Crystal & Case & Theory & ⁶⁹Ga quadrupole coupling constant [MHz] & Spin density integrated over the atom's Voronoi cell [electrons] \\
\hline
hexagonal gallium mononitride & iron interstitial, charge +1, spin 3/2, about C3v symmetry, nucleus: Ga with 4 N at 1.86 to 2.09 Å and 1 Fe at 2.29 Å, 2.29 Å from the atom with the most spin, mean of 3 alike & PBEsol on HSE06 geometries & -49.4 & -0.005 \\